| Crystal | Case | Theory | Remark | log10(k_f/s⁻¹) with zero-point energy correction at 125 °C | log10(k_f/s⁻¹) with zero-point energy correction at 400 °C |
|---|---|---|---|---|---|
| a Si dangling bond (backed by two Si and one Ge) near the interface of SiO2 on Si0.75Ge0.25(110) strained to Si | 0.8 Å into the Si0.75Ge0.25 from interface 2, total charge 0, reaction: Si-H → bare Si + H in a nearby bond | RPBE + transition-state theory with a kT/h prefactor | one path at one site in one model; more than one step, with one saddle converged; the same calculation in HSE06 missed its lab check | -16.8 | -4.4 |